Computed values

Crystal	Space group	System	Method	Result
1T-NbTe2	P-3m1, no. 164	-	HSE12s	density of electronic states g(E) within roughly 0.4 eV on either side of the Fermi level 0.493 states/eV per atom
SmRu2P2	I4/mmm	S substituting for P, 10% S	DFT (PBEsol)	density of electronic states g(E) within roughly 0.4 eV on either side of the Fermi level 1.722 states/eV per atom; spin polarisation of the electronic states near the Fermi level 77.03 %; total magnetic moment per cell 28.77 μB; largest on-site spin moment 5.559 μB
RhIr5	Amm2, no. 38	silver substituting for rhodium (AgRh), 1 in 6	MS-PBEl	density of electronic states g(E) within roughly 0.4 eV on either side of the Fermi level 1.216 states/eV per atom
Bi4Sn2In5	P2/m, no. 10	-	rMGGAC	density of electronic states g(E) within roughly 0.4 eV on either side of the Fermi level 0.484 states/eV per atom
Hf4C3O	Cmmm, no. 65	neutral carbon vacancy (VC) (site 1 of 2), 32-atom cell	DFT (PBEsol)	density of electronic states g(E) within roughly 0.4 eV on either side of the Fermi level 0.272 states/eV per atom
ZrNi4P2	P42/mnm	neutral Ni-on-P antisite, 28-atom cell	DFT (PBEsol)	density of electronic states g(E) within roughly 0.4 eV on either side of the Fermi level 0.785 states/eV per atom
Ti3AlC	R-3m	Nb substituting for Al, 1 in 7	r2SCAN+SOC	density of electronic states g(E) within roughly 0.4 eV on either side of the Fermi level 0.598 states/eV per atom
AlCu6Mg	P-6m2, no. 187	mercury substituting for aluminum (HgAl), 1 in 6	r2SCAN+SOC	density of electronic states g(E) within roughly 0.4 eV on either side of the Fermi level 0.286 states/eV per atom